compound, system, theory, remark, result
"wurtzite AlN alloyed with Zn and Zr at 8.33% and 8.33% of the cation sites, respectively", "(0001) film, +3% biaxial strain, one Al40Zn4Zr4N48 SQS", r2SCAN+rVV10, -, "(Z*11 + Z*22)/2 of N, mean, with axis 3 along c -2.63 e; average Born effective charge of N, ∥ c -2.88 e"
"wurtzite AlN alloyed with Li and Si at 4.17% and 8.33% of the cation sites, respectively", "σ = 0, single SQS configuration, Al42Si4Li2N48", r2SCAN+rVV10, -, "(Z*11 + Z*22)/2 of N, mean, with axis 3 along c -2.52 e; average Born effective charge of N, ∥ c -2.67 e"
"wurtzite AlN alloyed with Ca and Zr at 8.33% and 8.33% of the cation sites, respectively", "(0001) film, +1% biaxial strain, one Al40Ca4Zr4N48 SQS", r2SCAN+rVV10, -, "(Z*11 + Z*22)/2 of N, mean, with axis 3 along c -2.65 e; average Born effective charge of N, ∥ c -2.83 e"
wurtzite Al0.75Sc0.25N with Zn on 8.33% of the cation sites and O on 8.33% of the anion sites, "stress-free, one quasi-random Al32Sc12Zn4N44O4 cell", r2SCAN+rVV10, -, "(Z*11 + Z*22)/2 of N, mean, with axis 3 along c -2.69 e; average Born effective charge of N, ∥ c -2.82 e; (Z*11 + Z*22)/2 of O, mean, with axis 3 along c -2.37 e; average Born effective charge of O, ∥ c -2.55 e"
"wurtzite AlN alloyed with Zn and Zr at 16.7% and 16.7% of the cation sites, respectively", "σ = 0, single SQS configuration, Al32Zn8Zr8N48", r2SCAN+rVV10, -, "(Z*11 + Z*22)/2 of N, mean, with axis 3 along c -2.72 e; average Born effective charge of N, ∥ c -2.89 e"
"AlN (wurtzite, overall cation-site occupancy: Mg 12.5%, Zr 12.5%, dopants only in every other basal plane)", Al36Mg6Zr6N48 cell at its equilibrium lattice parameters, r2SCAN+rVV10, -, "(Z*11 + Z*22)/2 of N, mean, with axis 3 along c -2.66 e; average Born effective charge of N, ∥ c -2.79 e"
wurtzite AlN with Li on 12.5% of the cation sites and Hf on 25% of the cation sites, "stress-free, one quasi-random Al30Hf12Li6N48 cell", r2SCAN+rVV10, -, "(Z*11 + Z*22)/2 of N, mean, with axis 3 along c -2.66 e; average Born effective charge of N, ∥ c -2.97 e"
"wurtzite AlN alloyed with Mg and Si at 16.7% and 16.7% of the cation sites, respectively", "(0001) film, -2% biaxial strain, one Al32Mg8Si8N48 SQS", r2SCAN+rVV10, -, "(Z*11 + Z*22)/2 of N, mean, with axis 3 along c -2.51 e; average Born effective charge of N, ∥ c -2.64 e"
wurtzite-type Al0.75Sc0.25N with gallium substituted on 16.7% of the cation sites, "(0001) film, +1% biaxial strain, one Al28Sc12Ga8N48 SQS", r2SCAN+rVV10, -, "(Z*11 + Z*22)/2 of N, mean, with axis 3 along c -2.72 e; average Born effective charge of N, ∥ c -2.89 e"
"wurtzite AlN alloyed with Ga and La at 4.17% and 4.17% of the cation sites, respectively", "σ = 0, single SQS configuration, Al44Ga2La2N48", r2SCAN+rVV10, -, "(Z*11 + Z*22)/2 of N, mean, with axis 3 along c -2.61 e; average Born effective charge of N, ∥ c -2.75 e"
"wurtzite AlN alloyed with Zn and Zr at 16.7% and 16.7% of the cation sites, respectively", "(0001) film, +2% biaxial strain, one Al32Zn8Zr8N48 SQS", r2SCAN+rVV10, -, "(Z*11 + Z*22)/2 of N, mean, with axis 3 along c -2.73 e; average Born effective charge of N, ∥ c -2.94 e"
wurtzite-type Al0.75Sc0.25N with yttrium substituted on 8.33% of the cation sites, "(0001) film, 0% biaxial strain, one Al32Sc12Y4N48 SQS", r2SCAN+rVV10, -, "(Z*11 + Z*22)/2 of N, mean, with axis 3 along c -2.77 e; average Born effective charge of N, ∥ c -2.93 e"
"wurtzite AlN alloyed with B and Y at 16.7% and 16.7% of the cation sites, respectively", "σ = 0, single SQS configuration, Al32B8Y8N48", r2SCAN+rVV10, -, "(Z*11 + Z*22)/2 of N, mean, with axis 3 along c -2.66 e; average Born effective charge of N, ∥ c -2.85 e"
"wurtzite AlN alloyed with Sr and Sn at 4.17% and 4.17% of the cation sites, respectively", "σ = 0, single SQS configuration, Al44Sr2Sn2N48", r2SCAN+rVV10, -, "(Z*11 + Z*22)/2 of N, mean, with axis 3 along c -2.56 e; average Born effective charge of N, ∥ c -2.71 e"
"wurtzite GaN alloyed with Mg and Si at 8.33% and 8.33% of the cation sites, respectively", "(0001) film, 0% biaxial strain, one Ga40Mg4Si4N48 SQS", r2SCAN+rVV10, -, "(Z*11 + Z*22)/2 of N, mean, with axis 3 along c -2.61 e; average Born effective charge of N, ∥ c -2.74 e"
wurtzite AlN with Mg on 16.7% of the cation sites and Ti on 16.7% of the cation sites, "(0001) film at -3% biaxial strain, one quasi-random Al32Mg8Ti8N48 cell", r2SCAN+rVV10, -, "(Z*11 + Z*22)/2 of N, mean, with axis 3 along c -2.64 e; average Born effective charge of N, ∥ c -2.77 e"
"wurtzite AlN alloyed with Zn and V at 16.7% and 8.33% of the cation sites, respectively", "σ = 0, single SQS configuration, Al36Zn8V4N48", r2SCAN+rVV10, "the gap is narrow, which makes responses unsure", "(Z*11 + Z*22)/2 of N, mean, with axis 3 along c -2.55 e; average Born effective charge of N, ∥ c -2.75 e"
"Be,O-codoped wurtzite Al0.75Sc0.25N with 8.33% of the cation sites occupied by Be and 8.33% of the anion sites by O", "σ = 0, single SQS configuration, Al32Sc12Be4N44O4", r2SCAN+rVV10, -, "(Z*11 + Z*22)/2 of N, mean, with axis 3 along c -2.66 e; average Born effective charge of N, ∥ c -2.84 e; (Z*11 + Z*22)/2 of O, mean, with axis 3 along c -2.22 e; average Born effective charge of O, ∥ c -2.39 e"
wurtzite AlN with Ca on 16.7% of the cation sites and Ti on 16.7% of the cation sites, "(0001) film at +1% biaxial strain, one quasi-random Al32Ca8Ti8N48 cell", r2SCAN+rVV10, -, "(Z*11 + Z*22)/2 of N, mean, with axis 3 along c -2.71 e; average Born effective charge of N, ∥ c -2.84 e"
wurtzite-type Al0.83Sc0.17N with gadolinium substituted on 4.17% of the cation sites, "σ = 0, single SQS configuration, Al38Sc8Gd2N48", r2SCAN+rVV10, -, "(Z*11 + Z*22)/2 of N, mean, with axis 3 along c -2.69 e; average Born effective charge of N, ∥ c -2.82 e"
"wurtzite AlN alloyed with Ca and V at 8.33% and 4.17% of the cation sites, respectively", "σ = 0, single SQS configuration, Al42Ca4V2N48", r2SCAN+rVV10, -, "(Z*11 + Z*22)/2 of N, mean, with axis 3 along c -2.57 e; average Born effective charge of N, ∥ c -2.73 e"
wurtzite Al0.67Sc0.33N with Y on 8.33% of the cation sites, "(0001) film at -1% biaxial strain, one quasi-random Al28Sc16Y4N48 cell", r2SCAN+rVV10, -, "(Z*11 + Z*22)/2 of N, mean, with axis 3 along c -2.83 e; average Born effective charge of N, ∥ c -2.95 e"
wurtzite-type Al0.67Sc0.33N with boron substituted on 16.7% of the cation sites, "(0001) film, 0% biaxial strain, one Al24Sc16B8N48 SQS", r2SCAN+rVV10, -, "(Z*11 + Z*22)/2 of N, mean, with axis 3 along c -2.79 e; average Born effective charge of N, ∥ c -2.90 e"
"wurtzite AlN alloyed with Mg and Hf at 16.7% and 16.7% of the cation sites, respectively", "(0001) film, +3% biaxial strain, one Al32Mg8Hf8N48 SQS", r2SCAN+rVV10, -, "(Z*11 + Z*22)/2 of N, mean, with axis 3 along c -2.64 e; average Born effective charge of N, ∥ c -2.94 e"
"wurtzite AlN alloyed with Ca and Ge at 8.33% and 8.33% of the cation sites, respectively", "σ = 0, single SQS configuration, Al40Ca4Ge4N48", r2SCAN+rVV10, -, "(Z*11 + Z*22)/2 of N, mean, with axis 3 along c -2.56 e; average Born effective charge of N, ∥ c -2.70 e"
"wurtzite GaN alloyed with Ca and Zr at 8.33% and 8.33% of the cation sites, respectively", "(0001) film, 0% biaxial strain, one Ga40Ca4Zr4N48 SQS", r2SCAN+rVV10, -, "(Z*11 + Z*22)/2 of N, mean, with axis 3 along c -2.73 e; average Born effective charge of N, ∥ c -2.89 e"
"wurtzite AlN alloyed with Sr and Hf at 4.17% and 4.17% of the cation sites, respectively", "σ = 0, single SQS configuration, Al44Sr2Hf2N48", r2SCAN+rVV10, -, "(Z*11 + Z*22)/2 of N, mean, with axis 3 along c -2.59 e; average Born effective charge of N, ∥ c -2.75 e"
"wurtzite GaN alloyed with Zn and Sn at 12.5% and 12.5% of the cation sites, respectively", "σ = 0, single SQS configuration, Ga36Zn6Sn6N48", r2SCAN+rVV10, -, "(Z*11 + Z*22)/2 of N, mean, with axis 3 along c -2.66 e; average Born effective charge of N, ∥ c -2.80 e"
wurtzite GaN with Mg on 25% of the cation sites and Mo on 8.33% of the cation sites, "stress-free, one quasi-random Ga32Mg12Mo4N48 cell", r2SCAN+rVV10, "the gap is narrow, which makes responses unsure", "(Z*11 + Z*22)/2 of N, mean, with axis 3 along c -2.58 e; average Born effective charge of N, ∥ c -2.75 e"
"wurtzite GaN alloyed with Ca and Zr at 16.7% and 16.7% of the cation sites, respectively", "σ = 0, single SQS configuration, Ga32Ca8Zr8N48", r2SCAN+rVV10, -, "(Z*11 + Z*22)/2 of N, mean, with axis 3 along c -2.82 e; average Born effective charge of N, ∥ c -2.94 e"
wurtzite AlN with Mg on 12.5% of the cation sites and Ge on 12.5% of the cation sites, "stress-free, one quasi-random Al36Mg6Ge6N48 cell", r2SCAN+rVV10, -, "(Z*11 + Z*22)/2 of N, mean, with axis 3 along c -2.52 e; average Born effective charge of N, ∥ c -2.66 e"
wurtzite-type Al0.67Sc0.33N with indium substituted on 16.7% of the cation sites, "σ = 0, single SQS configuration, Al24Sc16In8N48", r2SCAN+rVV10, -, "(Z*11 + Z*22)/2 of N, mean, with axis 3 along c -2.79 e; average Born effective charge of N, ∥ c -2.95 e"